Calculated properties

## ordered K0.5Na0.5LiS (space group P4mm), Sr_K, 1-in-4 replacement
r²SCAN results
substitution energy: 0.71 eV